According to PBEsol, C interstitial at the asymmetric Σ33 (-2 -13 5)/(-3 -3 2) grain boundary in bcc Mo (misorientation angle 33.6°) (stability rank 3 (of 76 sites, from the most stable down) by ML interatomic potential, 0.72 solute atoms per nm² of area) (remark: not checked against measurements) has a segregation energy relative to the most stable bulk Mo site (negative = bound) of -2.21 eV.